According to HSE06, the In–In complex (InSn–InSn) in rutile O₂Sn [No. 136] (charge -1, spin 1/2, about Cs symmetry, nucleus: Sn with 6 O at 2.05 to 2.08 Å, 4.76 Å from the atom with the most spin, mean of 2 alike) (remark: the isotropic part lacks core polarization) has a principal ¹¹⁹Sn hyperfine value (smallest in size) of 13.5 MHz, a principal ¹¹⁹Sn hyperfine value (middle in size) of 16.4 MHz and a principal ¹¹⁹Sn hyperfine value (largest in size) of 16.4 MHz.